Calculated properties

## ordered In₀.₁₂₅Ga₀.₈₇₅Sb (space group No. 216)
DFT (r2SCAN) results
net magnetic moment: 0.00 μB/atom